Relaxed structures from a DFT study of the ligand transfer F* + Hacac → acac* + HF, which hands acac to a top Sn atom (originally bonded to 5 O and 1 F) on fluorinated rutile SnO2(110), with 9.3 F per nm²

They can include metastable forms and reference structures, such as a clean host or a free molecule. Learned potentials proposed many of the starting structures, and made any amorphous part.

A slab (C5F24H8O86Sn48, net moment 0.4 μB), relaxed in r2SCAN+rVV10 with the first 78 atoms held:
171
Lattice="11.7086 0 0 4.0184 10.9974 0 0 0 30" pbc="T T F"
F 2.622 1.834 6.001
F 5.241 3.667 6.001
F 7.865 5.499 6.001
F 10.487 7.33 6.001
F 13.108 9.16 6
F 4.019 10.996 6
F 7.162 0.92 6.77
F 9.783 2.751 6.77
F 12.404 4.586 6.769
F 3.317 6.419 6.77
F 5.939 8.251 6.77
F 8.559 10.085 6.769
Sn 11.705 0.003 7.896
Sn 2.618 1.837 7.897
Sn 5.239 3.67 7.898
Sn 7.86 5.502 7.898
Sn 10.481 7.336 7.897
Sn 13.102 9.168 7.897
O 9.626 0.187 8.003
O 4.697 1.655 8.011
O 12.247 2.02 8.004
O 7.318 3.487 8.01
O 3.159 3.853 8.006
O 9.939 5.321 8.011
O 5.781 5.686 8.006
O 12.56 7.154 8.012
O 8.402 7.519 8.005
O 3.473 8.987 8.01
O 11.023 9.352 8.005
O 6.094 10.82 8.011
Sn 5.851 0.004 8.1
Sn 8.472 1.837 8.101
Sn 11.093 3.67 8.098
Sn 13.714 5.503 8.1
Sn 4.627 7.336 8.1
Sn 7.248 9.169 8.099
O 7.161 0.921 9.353
O 9.782 2.755 9.352
O 12.402 4.587 9.352
O 3.316 6.42 9.352
O 5.937 8.254 9.352
O 8.558 10.087 9.352
O 11.704 0.006 9.982
O 2.617 1.838 9.983
O 5.239 3.671 9.983
O 7.86 5.503 9.983
O 10.481 7.336 9.983
O 13.102 9.17 9.983
Sn 1.308 0.92 11.277
Sn 3.929 2.753 11.277
Sn 6.55 4.586 11.278
Sn 9.171 6.419 11.278
Sn 11.792 8.252 11.277
Sn 14.413 10.085 11.277
O 9.217 0.772 11.363
Sn 7.162 0.921 11.416
O 5.106 1.071 11.364
O 11.839 2.604 11.364
Sn 9.783 2.753 11.415
O 7.727 2.903 11.363
O 2.751 4.437 11.364
Sn 12.404 4.586 11.414
O 10.348 4.736 11.364
O 5.373 6.27 11.362
Sn 3.317 6.42 11.415
O 12.969 6.569 11.362
O 7.994 8.103 11.363
Sn 5.938 8.252 11.415
O 3.882 8.402 11.363
O 10.614 9.936 11.362
Sn 8.559 10.085 11.415
O 6.503 10.235 11.362
O 11.706 0.004 12.594
O 2.618 1.837 12.595
O 5.239 3.671 12.595
O 7.86 5.504 12.595
O 10.482 7.336 12.595
O 13.102 9.169 12.594
O 7.163 0.922 13.46
O 9.783 2.752 13.461
O 12.404 4.585 13.46
O 3.317 6.419 13.46
O 5.936 8.252 13.459
O 8.559 10.086 13.458
Sn 11.704 0.004 14.628
Sn 2.618 1.837 14.626
Sn 5.24 3.671 14.629
Sn 7.86 5.503 14.631
Sn 10.482 7.336 14.629
Sn 13.102 9.168 14.63
O 9.648 0.153 14.699
O 4.674 1.689 14.699
O 12.271 1.986 14.701
O 7.296 3.521 14.698
O 3.184 3.82 14.701
O 9.916 5.354 14.7
O 5.805 5.653 14.698
O 12.537 7.186 14.699
O 8.425 7.485 14.7
O 3.449 9.019 14.698
O 11.047 9.318 14.699
O 6.07 10.852 14.699
Sn 5.853 0.006 14.769
Sn 8.472 1.837 14.777
Sn 11.093 3.67 14.773
Sn 13.715 5.503 14.771
Sn 4.627 7.336 14.774
Sn 7.246 9.168 14.768
O 7.16 0.922 16.081
O 9.782 2.755 16.081
O 12.404 4.588 16.076
O 3.316 6.42 16.079
O 5.938 8.252 16.077
O 8.558 10.086 16.068
O 11.701 0 16.701
O 2.619 1.837 16.699
O 5.244 3.675 16.702
O 7.86 5.501 16.705
O 10.483 7.335 16.703
O 13.104 9.165 16.705
Sn 1.305 0.92 17.937
Sn 3.931 2.755 17.937
Sn 9.172 6.419 17.948
Sn 6.552 4.587 17.957
Sn 11.791 8.252 17.951
Sn 14.411 10.084 17.952
O 9.238 0.736 18.07
O 5.08 1.103 18.067
O 11.864 2.571 18.06
O 7.703 2.934 18.08
O 2.774 4.403 18.069
O 10.327 4.768 18.072
O 5.398 6.241 18.078
O 12.946 6.6 18.076
O 8.017 8.072 18.066
O 3.861 8.435 18.078
O 10.633 9.901 18.066
Sn 8.559 10.086 18.135
O 6.48 10.269 18.059
Sn 7.161 0.92 18.163
Sn 9.783 2.752 18.16
Sn 12.403 4.586 18.151
Sn 3.317 6.419 18.156
Sn 5.939 8.254 18.156
F 0.003 0.005 19.289
F 2.618 1.836 19.288
F 5.228 3.674 19.285
F 7.863 5.509 19.293
F 10.478 7.337 19.291
F 13.101 9.168 19.292
F 8.531 10.094 20.047
F 7.14 0.895 20.07
F 9.805 2.739 20.065
F 12.419 4.559 20.062
F 3.325 6.414 20.066
F 5.963 8.284 20.07
H 2.433 3.616 21.319
H 3.932 4.543 21.608
H 7.302 9.244 21.912
C 3.298 3.739 21.973
C 4.075 2.475 22.125
O 5.323 2.48 22.074
H 5.655 1.032 22.338
H 2.294 1.213 22.358
C 3.375 1.236 22.356
C 4.089 0.055 22.6
O 5.382 0.067 22.599
C 7.449 9.756 22.869
H 2.898 4.025 22.951
H 6.471 9.893 23.327
H 8.086 9.132 23.494

A slab (C5F23H7O86Sn48), relaxed in r2SCAN+rVV10 with the first 78 atoms held:
169
Lattice="11.7086 0 0 4.0184 10.9974 0 0 0 30" pbc="T T F"
F 2.622 1.834 6.001
F 5.241 3.667 6.001
F 7.865 5.499 6.001
F 10.487 7.33 6.001
F 13.108 9.16 6
F 4.019 10.996 6
F 7.162 0.92 6.77
F 9.783 2.751 6.77
F 12.404 4.586 6.769
F 3.317 6.419 6.77
F 5.939 8.251 6.77
F 8.559 10.085 6.769
Sn 11.705 0.003 7.896
Sn 2.618 1.837 7.897
Sn 5.239 3.67 7.898
Sn 7.86 5.502 7.898
Sn 10.481 7.336 7.897
Sn 13.102 9.168 7.897
O 9.626 0.187 8.003
O 4.697 1.655 8.011
O 12.247 2.02 8.004
O 7.318 3.487 8.01
O 3.159 3.853 8.006
O 9.939 5.321 8.011
O 5.781 5.686 8.006
O 12.56 7.154 8.012
O 8.402 7.519 8.005
O 3.473 8.987 8.01
O 11.023 9.352 8.005
O 6.094 10.82 8.011
Sn 5.851 0.004 8.1
Sn 8.472 1.837 8.101
Sn 11.093 3.67 8.098
Sn 13.714 5.503 8.1
Sn 4.627 7.336 8.1
Sn 7.248 9.169 8.099
O 7.161 0.921 9.353
O 9.782 2.755 9.352
O 12.402 4.587 9.352
O 3.316 6.42 9.352
O 5.937 8.254 9.352
O 8.558 10.087 9.352
O 11.704 0.006 9.982
O 2.617 1.838 9.983
O 5.239 3.671 9.983
O 7.86 5.503 9.983
O 10.481 7.336 9.983
O 13.102 9.17 9.983
Sn 1.308 0.92 11.277
Sn 3.929 2.753 11.277
Sn 6.55 4.586 11.278
Sn 9.171 6.419 11.278
Sn 11.792 8.252 11.277
Sn 14.413 10.085 11.277
O 9.217 0.772 11.363
Sn 7.162 0.921 11.416
O 5.106 1.071 11.364
O 11.839 2.604 11.364
Sn 9.783 2.753 11.415
O 7.727 2.903 11.363
O 2.751 4.437 11.364
Sn 12.404 4.586 11.414
O 10.348 4.736 11.364
O 5.373 6.27 11.362
Sn 3.317 6.42 11.415
O 12.969 6.569 11.362
O 7.994 8.103 11.363
Sn 5.938 8.252 11.415
O 3.882 8.402 11.363
O 10.614 9.936 11.362
Sn 8.559 10.085 11.415
O 6.503 10.235 11.362
O 11.706 0.004 12.594
O 2.618 1.837 12.595
O 5.239 3.671 12.595
O 7.86 5.504 12.595
O 10.482 7.336 12.595
O 13.102 9.169 12.594
O 7.161 0.924 13.458
O 9.78 2.757 13.458
O 12.4 4.592 13.457
O 3.311 6.426 13.458
O 5.933 8.259 13.458
O 8.555 10.089 13.458
Sn 11.704 0.008 14.628
Sn 2.616 1.839 14.625
Sn 5.241 3.677 14.637
Sn 7.854 5.503 14.639
Sn 10.479 7.338 14.625
Sn 13.1 9.172 14.627
O 9.649 0.156 14.689
O 4.674 1.692 14.705
O 12.27 1.989 14.683
O 7.296 3.52 14.69
O 3.183 3.821 14.697
O 9.911 5.355 14.71
O 5.801 5.658 14.677
O 12.535 7.19 14.702
O 8.423 7.485 14.694
O 3.448 9.024 14.705
O 11.044 9.32 14.685
O 6.07 10.853 14.7
Sn 5.851 0.008 14.768
Sn 8.471 1.839 14.773
Sn 11.091 3.671 14.771
Sn 13.713 5.505 14.774
Sn 4.626 7.339 14.772
Sn 7.247 9.169 14.772
O 7.171 0.904 16.077
O 9.792 2.736 16.077
O 12.399 4.587 16.07
O 3.319 6.42 16.073
O 5.94 8.249 16.075
O 8.57 10.078 16.071
O 11.692 0.029 16.699
O 2.6 1.842 16.692
O 5.249 3.695 16.706
O 7.83 5.508 16.71
O 10.47 7.365 16.693
O 13.084 9.194 16.698
Sn 3.915 2.768 17.916
Sn 9.162 6.432 17.923
Sn 11.789 8.257 17.942
Sn 14.415 10.088 17.935
Sn 1.3 0.931 17.953
O 5.078 1.11 18.021
O 7.707 2.94 18.012
O 2.754 4.416 18.048
Sn 6.547 4.587 18.018
O 10.316 4.776 18.046
O 12.938 6.611 18.04
O 3.859 8.439 18.041
O 9.221 0.732 18.131
O 11.854 2.579 18.074
O 5.392 6.242 18.092
O 8.017 8.093 18.065
O 10.644 9.919 18.142
Sn 8.545 10.101 18.144
O 6.472 10.278 18.051
Sn 7.148 0.938 18.158
Sn 9.778 2.764 18.157
Sn 12.393 4.598 18.151
Sn 3.312 6.423 18.154
Sn 5.935 8.256 18.157
F 11.7 0.002 19.287
F 2.621 1.843 19.275
F 5.16 3.675 19.272
F 7.884 5.562 19.279
F 10.477 7.34 19.278
F 13.132 9.14 19.28
O 6.968 1.339 20.108
F 9.771 2.738 20.065
F 12.377 4.616 20.056
F 3.276 6.454 20.057
F 5.934 8.296 20.061
F 8.563 10.15 20.057
O 7.042 3.815 21.091
H 10.609 9.91 21.072
H 12.371 10.121 21.143
C 7.24 0.919 21.314
C 11.419 10.455 21.56
C 7.28 3.243 22.154
C 7.355 1.824 22.338
H 11.419 10.233 22.624
H 8.381 4.766 23.154
H 7.548 1.448 23.331
C 7.526 4.124 23.367
H 6.657 4.767 23.509
H 7.715 3.543 24.267

A slab (C5F23H7O86Sn48, net moment 0.1 μB), relaxed in r2SCAN+rVV10 with the first 78 atoms held:
169
Lattice="11.7086 0 0 4.0184 10.9974 0 0 0 30" pbc="T T F"
F 2.622 1.834 6.001
F 5.241 3.667 6.001
F 7.865 5.499 6.001
F 10.487 7.33 6.001
F 13.108 9.16 6
F 4.019 10.996 6
F 7.162 0.92 6.77
F 9.783 2.751 6.77
F 12.404 4.586 6.769
F 3.317 6.419 6.77
F 5.939 8.251 6.77
F 8.559 10.085 6.769
Sn 11.705 0.003 7.896
Sn 2.618 1.837 7.897
Sn 5.239 3.67 7.898
Sn 7.86 5.502 7.898
Sn 10.481 7.336 7.897
Sn 13.102 9.168 7.897
O 9.626 0.187 8.003
O 4.697 1.655 8.011
O 12.247 2.02 8.004
O 7.318 3.487 8.01
O 3.159 3.853 8.006
O 9.939 5.321 8.011
O 5.781 5.686 8.006
O 12.56 7.154 8.012
O 8.402 7.519 8.005
O 3.473 8.987 8.01
O 11.023 9.352 8.005
O 6.094 10.82 8.011
Sn 5.851 0.004 8.1
Sn 8.472 1.837 8.101
Sn 11.093 3.67 8.098
Sn 13.714 5.503 8.1
Sn 4.627 7.336 8.1
Sn 7.248 9.169 8.099
O 7.161 0.921 9.353
O 9.782 2.755 9.352
O 12.402 4.587 9.352
O 3.316 6.42 9.352
O 5.937 8.254 9.352
O 8.558 10.087 9.352
O 11.704 0.006 9.982
O 2.617 1.838 9.983
O 5.239 3.671 9.983
O 7.86 5.503 9.983
O 10.481 7.336 9.983
O 13.102 9.17 9.983
Sn 1.308 0.92 11.277
Sn 3.929 2.753 11.277
Sn 6.55 4.586 11.278
Sn 9.171 6.419 11.278
Sn 11.792 8.252 11.277
Sn 14.413 10.085 11.277
O 9.217 0.772 11.363
Sn 7.162 0.921 11.416
O 5.106 1.071 11.364
O 11.839 2.604 11.364
Sn 9.783 2.753 11.415
O 7.727 2.903 11.363
O 2.751 4.437 11.364
Sn 12.404 4.586 11.414
O 10.348 4.736 11.364
O 5.373 6.27 11.362
Sn 3.317 6.42 11.415
O 12.969 6.569 11.362
O 7.994 8.103 11.363
Sn 5.938 8.252 11.415
O 3.882 8.402 11.363
O 10.614 9.936 11.362
Sn 8.559 10.085 11.415
O 6.503 10.235 11.362
O 11.706 0.004 12.594
O 2.618 1.837 12.595
O 5.239 3.671 12.595
O 7.86 5.504 12.595
O 10.482 7.336 12.595
O 13.102 9.169 12.594
O 7.161 0.923 13.46
O 9.781 2.757 13.461
O 12.401 4.591 13.46
O 3.312 6.425 13.46
O 5.934 8.258 13.459
O 8.556 10.088 13.46
Sn 11.705 0.008 14.627
Sn 2.617 1.839 14.626
Sn 5.24 3.675 14.634
Sn 7.856 5.503 14.635
Sn 10.479 7.337 14.625
Sn 13.1 9.172 14.626
O 9.649 0.156 14.694
O 4.674 1.691 14.706
O 12.27 1.989 14.69
O 7.295 3.52 14.697
O 3.183 3.821 14.701
O 9.912 5.355 14.711
O 5.802 5.656 14.687
O 12.535 7.19 14.706
O 8.424 7.485 14.698
O 3.448 9.024 14.709
O 11.045 9.32 14.692
O 6.071 10.853 14.704
Sn 5.851 0.008 14.768
Sn 8.471 1.839 14.774
Sn 11.092 3.67 14.773
Sn 13.713 5.504 14.774
Sn 4.626 7.338 14.773
Sn 7.247 9.169 14.772
O 7.17 0.907 16.082
O 9.788 2.738 16.083
O 12.399 4.587 16.076
O 3.318 6.42 16.076
O 5.941 8.25 16.077
O 8.57 10.079 16.075
O 11.691 0.031 16.702
O 2.607 1.842 16.697
O 5.248 3.685 16.707
O 7.842 5.503 16.71
O 10.47 7.36 16.698
O 13.085 9.194 16.701
Sn 3.919 2.767 17.928
Sn 9.164 6.43 17.932
Sn 11.79 8.254 17.94
Sn 14.417 10.089 17.936
Sn 1.303 0.93 17.953
O 5.081 1.109 18.04
O 7.705 2.935 18.047
Sn 6.547 4.589 17.995
O 12.939 6.608 18.047
O 3.859 8.44 18.045
O 9.219 0.731 18.144
O 11.855 2.578 18.079
O 2.76 4.414 18.058
O 10.316 4.774 18.063
O 5.392 6.242 18.086
O 8.017 8.089 18.071
O 10.644 9.916 18.146
Sn 8.546 10.098 18.146
O 6.474 10.276 18.055
Sn 7.148 0.933 18.16
Sn 9.78 2.761 18.161
Sn 12.397 4.596 18.155
Sn 3.313 6.424 18.155
Sn 5.935 8.256 18.157
F 11.702 0.002 19.289
F 2.623 1.841 19.282
F 5.184 3.677 19.28
F 7.871 5.556 19.282
F 10.479 7.341 19.285
F 13.134 9.138 19.282
O 6.959 1.247 20.14
F 9.789 2.734 20.074
F 12.384 4.61 20.061
F 3.285 6.454 20.059
F 5.933 8.291 20.062
F 8.549 10.138 20.061
O 7.177 3.684 21.095
H 10.486 9.87 21.135
H 12.26 9.916 21.124
C 7.301 0.812 21.319
C 11.364 10.342 21.578
C 7.587 3.119 22.11
C 7.584 1.709 22.32
H 11.397 10.136 22.645
H 9.25 4.069 22.995
C 8.179 3.996 23.197
H 7.744 4.991 23.152
H 7.87 1.335 23.292
H 8.035 3.55 24.179

A slab (C5F24H8O86Sn48), relaxed in r2SCAN+rVV10 with the first 78 atoms held:
171
Lattice="11.7086 0 0 4.0184 10.9974 0 0 0 32.5" pbc="T T F"
F 2.622 1.834 6.001
F 5.241 3.667 6.001
F 7.865 5.499 6.001
F 10.487 7.33 6.001
F 13.108 9.16 6.001
F 4.019 10.996 6
F 7.162 0.92 6.77
F 9.783 2.751 6.77
F 12.404 4.586 6.769
F 3.317 6.419 6.77
F 5.939 8.251 6.77
F 8.559 10.085 6.769
Sn 11.705 0.003 7.896
Sn 2.618 1.837 7.897
Sn 5.239 3.67 7.898
Sn 7.86 5.502 7.898
Sn 10.481 7.336 7.897
Sn 13.102 9.168 7.897
O 9.626 0.187 8.003
O 4.697 1.655 8.011
O 12.247 2.02 8.004
O 7.318 3.487 8.01
O 3.159 3.853 8.006
O 9.939 5.321 8.011
O 5.781 5.686 8.006
O 12.56 7.154 8.012
O 8.402 7.519 8.005
O 3.473 8.987 8.01
O 11.023 9.352 8.005
O 6.094 10.82 8.011
Sn 5.851 0.004 8.1
Sn 8.472 1.837 8.101
Sn 11.093 3.67 8.098
Sn 13.714 5.503 8.1
Sn 4.627 7.336 8.1
Sn 7.248 9.169 8.099
O 7.161 0.921 9.353
O 9.782 2.755 9.352
O 12.402 4.587 9.352
O 3.316 6.42 9.352
O 5.937 8.254 9.352
O 8.558 10.087 9.352
O 11.704 0.006 9.982
O 2.617 1.838 9.983
O 5.239 3.671 9.983
O 7.86 5.503 9.983
O 10.481 7.336 9.983
O 13.102 9.17 9.983
Sn 1.308 0.92 11.277
Sn 3.929 2.753 11.277
Sn 6.55 4.586 11.278
Sn 9.171 6.419 11.278
Sn 11.792 8.252 11.277
Sn 14.413 10.085 11.277
O 9.217 0.772 11.363
Sn 7.162 0.921 11.416
O 5.106 1.071 11.364
O 11.839 2.604 11.364
Sn 9.783 2.753 11.415
O 7.727 2.903 11.363
O 2.751 4.437 11.364
Sn 12.404 4.586 11.414
O 10.348 4.736 11.364
O 5.373 6.27 11.362
Sn 3.317 6.42 11.415
O 12.969 6.569 11.362
O 7.994 8.103 11.363
Sn 5.938 8.252 11.415
O 3.882 8.402 11.363
O 10.614 9.936 11.362
Sn 8.559 10.085 11.415
O 6.503 10.235 11.362
O 11.706 0.004 12.594
O 2.618 1.837 12.595
O 5.239 3.671 12.595
O 7.86 5.504 12.595
O 10.482 7.336 12.595
O 13.102 9.169 12.594
O 7.162 0.921 13.46
O 9.782 2.753 13.459
O 12.403 4.585 13.457
O 3.318 6.42 13.457
O 5.939 8.254 13.459
O 8.559 10.086 13.46
Sn 11.704 0.004 14.628
Sn 2.619 1.837 14.628
Sn 5.24 3.67 14.63
Sn 7.861 5.504 14.63
Sn 10.481 7.336 14.63
Sn 13.102 9.169 14.63
O 9.649 0.153 14.695
O 4.674 1.688 14.695
O 12.271 1.986 14.697
O 7.296 3.522 14.698
O 3.183 3.82 14.695
O 9.916 5.354 14.695
O 5.805 5.652 14.696
O 12.537 7.186 14.694
O 8.426 7.486 14.696
O 3.45 9.019 14.694
O 11.047 9.318 14.697
O 6.07 10.852 14.698
Sn 5.851 0.004 14.775
Sn 8.472 1.837 14.775
Sn 11.092 3.669 14.771
Sn 13.714 5.503 14.767
Sn 4.629 7.337 14.77
Sn 7.249 9.169 14.775
O 7.161 0.922 16.077
O 9.785 2.754 16.077
O 12.405 4.586 16.07
O 3.317 6.418 16.07
O 5.938 8.249 16.077
O 8.557 10.087 16.078
O 11.701 0.002 16.699
O 2.62 1.839 16.699
O 5.239 3.672 16.701
O 7.862 5.507 16.702
O 10.48 7.334 16.702
O 13.103 9.167 16.701
Sn 1.306 0.917 17.935
Sn 3.929 2.754 17.948
Sn 6.554 4.585 17.943
Sn 11.789 8.255 17.947
Sn 14.411 10.085 17.95
Sn 9.172 6.421 17.953
O 9.242 0.738 18.06
O 5.083 1.106 18.062
O 11.868 2.575 18.064
O 7.71 2.937 18.067
O 2.774 4.405 18.067
Sn 12.403 4.589 18.146
O 10.327 4.769 18.071
O 5.39 6.233 18.073
Sn 3.312 6.423 18.143
O 12.944 6.602 18.053
O 8.016 8.07 18.068
O 3.858 8.434 18.063
O 10.636 9.904 18.058
O 6.477 10.264 18.064
Sn 7.162 0.921 18.159
Sn 9.785 2.751 18.159
Sn 5.938 8.25 18.158
Sn 8.558 10.087 18.16
F 11.707 0.006 19.285
F 2.612 1.83 19.282
F 5.243 3.674 19.286
F 7.859 5.504 19.288
F 10.484 7.336 19.288
F 13.101 9.167 19.286
F 7.171 0.916 20.059
F 9.83 2.744 20.064
F 12.429 4.606 20.06
F 3.28 6.422 20.055
F 5.92 8.223 20.064
F 8.556 10.102 20.062
H 5.238 5.696 21.136
H 12.542 2.793 21.446
H 2.703 4.472 21.622
H 1.229 1.055 21.69
C 3.356 3.659 21.911
C 1.379 2.072 22.051
C 2.828 2.381 22.108
C 4.752 3.899 22.186
C 5.283 5.294 22.15
O 3.607 1.39 22.427
H 4.562 1.798 22.476
O 5.508 2.945 22.467
H 6.305 5.313 22.517
H 4.649 5.955 22.746
H 0.978 2.111 23.069

A slab (C5F24H8O86Sn48, net moment 0.1 μB), relaxed in r2SCAN+rVV10 with the first 78 atoms held:
171
Lattice="11.7086 0 0 4.0184 10.9974 0 0 0 32.5" pbc="T T F"
F 2.622 1.834 6.001
F 5.241 3.667 6.001
F 7.865 5.499 6.001
F 10.487 7.33 6.001
F 13.108 9.16 6.001
F 4.019 10.996 6
F 7.162 0.92 6.77
F 9.783 2.751 6.77
F 12.404 4.586 6.769
F 3.317 6.419 6.77
F 5.939 8.251 6.77
F 8.559 10.085 6.769
Sn 11.705 0.003 7.896
Sn 2.618 1.837 7.897
Sn 5.239 3.67 7.898
Sn 7.86 5.502 7.898
Sn 10.481 7.336 7.897
Sn 13.102 9.168 7.897
O 9.626 0.187 8.003
O 4.697 1.655 8.011
O 12.247 2.02 8.004
O 7.318 3.487 8.01
O 3.159 3.853 8.006
O 9.939 5.321 8.011
O 5.781 5.686 8.006
O 12.56 7.154 8.012
O 8.402 7.519 8.005
O 3.473 8.987 8.01
O 11.023 9.352 8.005
O 6.094 10.82 8.011
Sn 5.851 0.004 8.1
Sn 8.472 1.837 8.101
Sn 11.093 3.67 8.098
Sn 13.714 5.503 8.1
Sn 4.627 7.336 8.1
Sn 7.248 9.169 8.099
O 7.161 0.921 9.353
O 9.782 2.755 9.352
O 12.402 4.587 9.352
O 3.316 6.42 9.352
O 5.937 8.254 9.352
O 8.558 10.087 9.352
O 11.704 0.006 9.982
O 2.617 1.838 9.983
O 5.239 3.671 9.983
O 7.86 5.503 9.983
O 10.481 7.336 9.983
O 13.102 9.17 9.983
Sn 1.308 0.92 11.277
Sn 3.929 2.753 11.277
Sn 6.55 4.586 11.278
Sn 9.171 6.419 11.278
Sn 11.792 8.252 11.277
Sn 14.413 10.085 11.277
O 9.217 0.772 11.363
Sn 7.162 0.921 11.416
O 5.106 1.071 11.364
O 11.839 2.604 11.364
Sn 9.783 2.753 11.415
O 7.727 2.903 11.363
O 2.751 4.437 11.364
Sn 12.404 4.586 11.414
O 10.348 4.736 11.364
O 5.373 6.27 11.362
Sn 3.317 6.42 11.415
O 12.969 6.569 11.362
O 7.994 8.103 11.363
Sn 5.938 8.252 11.415
O 3.882 8.402 11.363
O 10.614 9.936 11.362
Sn 8.559 10.085 11.415
O 6.503 10.235 11.362
O 11.706 0.004 12.594
O 2.618 1.837 12.595
O 5.239 3.671 12.595
O 7.86 5.504 12.595
O 10.482 7.336 12.595
O 13.102 9.169 12.594
O 7.161 0.921 13.461
O 9.781 2.752 13.46
O 12.403 4.585 13.457
O 3.318 6.42 13.458
O 5.939 8.254 13.46
O 8.559 10.086 13.461
Sn 11.704 0.004 14.628
Sn 2.618 1.837 14.627
Sn 5.24 3.67 14.629
Sn 7.861 5.504 14.63
Sn 10.481 7.336 14.63
Sn 13.102 9.169 14.629
O 9.649 0.153 14.698
O 4.674 1.689 14.7
O 12.271 1.986 14.699
O 7.296 3.522 14.701
O 3.184 3.82 14.699
O 9.916 5.354 14.698
O 5.805 5.653 14.699
O 12.537 7.186 14.697
O 8.426 7.486 14.699
O 3.45 9.019 14.697
O 11.047 9.318 14.7
O 6.07 10.852 14.701
Sn 5.851 0.005 14.776
Sn 8.472 1.837 14.776
Sn 11.092 3.669 14.77
Sn 13.714 5.503 14.766
Sn 4.629 7.337 14.769
Sn 7.249 9.17 14.775
O 7.161 0.924 16.081
O 9.785 2.754 16.08
O 12.405 4.586 16.071
O 3.317 6.418 16.07
O 5.938 8.249 16.079
O 8.557 10.087 16.08
O 11.701 0.003 16.702
O 2.619 1.838 16.701
O 5.242 3.672 16.703
O 7.862 5.506 16.705
O 10.48 7.335 16.703
O 13.104 9.168 16.703
Sn 1.307 0.918 17.938
Sn 3.93 2.755 17.943
Sn 6.554 4.586 17.947
Sn 11.789 8.256 17.947
Sn 9.171 6.421 17.953
Sn 14.41 10.085 17.951
O 9.241 0.738 18.068
O 5.081 1.106 18.067
O 11.871 2.576 18.068
O 7.71 2.938 18.076
O 2.774 4.405 18.072
Sn 12.402 4.59 18.143
O 10.327 4.769 18.075
O 5.389 6.232 18.08
Sn 3.311 6.424 18.14
O 12.943 6.602 18.056
O 8.015 8.07 18.071
O 3.858 8.434 18.069
O 10.636 9.905 18.065
O 6.476 10.264 18.072
Sn 7.161 0.922 18.162
Sn 9.787 2.751 18.16
Sn 5.938 8.25 18.158
Sn 8.558 10.087 18.16
F 11.708 0.008 19.29
F 2.616 1.836 19.288
F 5.239 3.675 19.292
F 7.857 5.506 19.294
F 10.485 7.336 19.291
F 13.102 9.165 19.289
F 7.155 0.924 20.065
F 9.844 2.738 20.066
F 12.429 4.608 20.06
F 3.272 6.418 20.055
F 5.918 8.217 20.067
F 8.549 10.09 20.064
H 5.188 5.833 21.161
H 12.583 2.853 21.409
H 2.724 4.569 21.619
H 1.265 1.127 21.747
C 3.378 3.764 21.927
C 1.408 2.161 22.058
C 2.854 2.475 22.126
C 4.777 4.009 22.199
C 5.313 5.398 22.155
O 3.642 1.5 22.445
H 6.36 5.405 22.446
H 4.599 1.927 22.5
O 5.526 3.052 22.493
H 4.733 6.043 22.82
H 0.988 2.255 23.065
